HSE06 predicts that Ni_Ti in anatase TiO2 (space group I4_1/amd) (overall spin moment 0 μB when the defect charge is 0, 1 μB when it is -1) (remark: the same atoms are lower as another defect) has an ε(0/−) − Ev of 1.10 eV and an Ec − ε(0/−) of 2.58 eV.
r2SCAN predicts that a near-interface O vacancy complexed with 2 F atoms at o-HfO2(100)/a-SiO2 (d = 0.7 Å from interface 1, in the o-HfO2 region) (remark: one site in one model; includes a wider rearrangement of the stack; involves a charge at which the stack's own anions bond to each other; the same calculation in HSE06 missed its lab check) has an Et − EV (+2/+1, o-HfO2) of 0.82 eV.
r2SCAN gives C on O's site next to interstitial H in HfZrO4 (space group Pc) (on the O site with 1 Hf + 2 Zr neighbours at a mean 2.11 Å, net spin 0 μB at charge +3 and 1 μB at charge +2, in a metastable form at charge +2) (remark: it has rearranged away from the named sites; one charge is never the lowest (negative U); from an extrapolated curve; such values missed their lab check) a Franck–Condon energy EFC in final charge state +2, from the ground-state geometry of initial charge state +3 of 2.65 eV and a SHR in charge state +2, from the geometry of charge state +3 of 60.
rev-vdW-DF2 gives the band of the Hf-O stretch of O bonded to two Hf (mixed with the Hf-O stretch of OH bonded to two Hf; one mode per cell) at the reacting site before the step O-H* + O-HfCl3* → (O)2HfCl2* + HCl (earlier: HfCl4 binds at O-H and loses Cl as HCl) on a-HfO2 with 6.7 surface OH sites per nm² (supercell cross-section 1.2 nm²) (remark: such values missed their lab check in r2SCAN+rVV10; one small patch, and a learned potential made the glass; less sure, as it couples to atoms that were held) a harmonic frequency of 428 cm^-1.
PW6B95-D3(BJ)//ωB97X-D3(BJ) gives the gas-phase silylation Sn(N(CH3)2)4 + Si2H6 → Sn(N(CH3)2)3(SiH3) + SiH3N(CH3)2 (remark: not checked against measurements) a ΔH of reaction at 298 K of -68.9 kJ/mol.
PBEsol predicts that randomly placed Ti atoms on Al sites in CuAl2 (space group I4/mcm) (6.2 per 100 lattice sites, or 9% of the Al sites) has a DOS at EF of 0.41 states/(eV atom).
RPBE on r2SCAN geometries predicts that vacancy-mediated migration of W in TiSi (space group Pnma) (on the Ti site, paired with a V_Ti, axes b < c < a) (remark: the same calculation in r2SCAN missed its lab check) has a Q at fixed vacancy concentration of 3.53 eV.
harmonic transition-state theory on rev-vdW-DF2 predicts that the reaction Rh(Cp)* + O* → Rh(cyclo[CCHCHCHCH])* + OH* on Rh(100) (remark: this method missed its lab check on barriers) has a log10 of the site-normalized forward rate constant in s⁻¹ at unit coverages, 200 °C of -1.3, a log10 of the site-normalized forward rate constant in s⁻¹ at unit coverages, 300 °C of 1.0 and a log10 of the site-normalized forward rate constant in s⁻¹ at unit coverages, 400 °C of 2.6.
r2SCAN+rVV10//rev-vdW-DF2 gives SiHCl3* dissociation into SiCl3* and H* on the Si-terminated (112) surface of tetragonal MoSi2 with 6.5 preadsorbed Br atoms per nm² (cell cross-section 1.24 nm^2) (remark: the same calculation in rev-vdW-DF2 missed its lab check on clean surfaces' barriers; the layer has a lower arrangement that the search missed; the surface itself rearranges; counts from the reactant's rearranged layer; the top may be too high, as its layer is in a higher form than the reactant's; it binds differently on the clean surface) a transition-state energy relative to that on the clean surface, both referenced to the gas phase of 0.99 eV.
PW6B95-D3(BJ)//ωB97X-D3(BJ) gives the gas-phase oxidative addition Rh(EtCp) + PH3 → RhH(EtCp)(PH2) (remark: the same calculation in ωB97M-V missed its lab check on activation energies) a TS enthalpy at 298 K vs. separated reactants (triplet path, step 2 of 2) of -113.6 kJ/mol.
PBEsol ΔSCF on r2SCAN+rVV10 geometries gives a Si atom (in C3H9Si; bonded to 3 C, and to N of the surface) of the adsorbed product of the step SiMe3(NHSiMe3) → SiMe3* + NHSiMe3* on clean (100) surface of TiN (surface coverage 0.86 nm⁻²) (remark: its lab check passed, but had no case like this; the program warned about the relaxation's electronic state; the product may have lower forms; the hole is probably overscreened in this small cell) a Si 2p3/2 binding energy (referenced to the Fermi level, calibrated to one measured line) of 101.53 eV.
DD-PBE0 on r2SCAN geometries predicts that an excess Rh atom in non-crystalline Nb2O5 (q = +1, EF = Eg/2 above the VBM, average of the lowest-energy sites of all cells) (remark: not checked against measurements; a learned potential made the glass; the glass settled further in some cells) has an E_sol vs. isolated Rh atom of -4.25 eV.